DFT results

crystal & symmetry & method & B/G ratio & longitudinal wave velocity [km/s] & v$_{t}$ [km/s] & Debye velocity [km/s] & T$_{D}$ [K] & minimum lattice thermal conductivity κ$_{min}$ [W m-1 K-1] \\
\hline
Cu2CdGeSe3S & Cm & r²SCAN & 2.57 & 4.33 & 2.19 & 2.45 & 260 & 0.61 \\